First-principles data

ωB97M-V/SMD//B3LYP-D4 with no outer waters gives aqueous [Te(C6H6O7)(OH)2(H2O)] (distorted octahedral, singlet, ligand bound by 1 alcohol O and 2 carboxyl O, protonated at carboxyl O ×2; ligand, in any protonation state: citrate) a Wiberg bond order between tellurium and the ligand's alcohol oxygen of 0.62, a smallest Wiberg index between tellurium and a coordinated carboxyl oxygen of 0.05, a maximum Te–O(carboxyl) Wiberg bond index (WBI) of 0.32, a smallest WBI between Te and coordinated OH⁻ of 0.70, a largest Te–O(hydroxo) Wiberg bond index of 0.75 and a Te–OH2 Wiberg bond index of 0.10.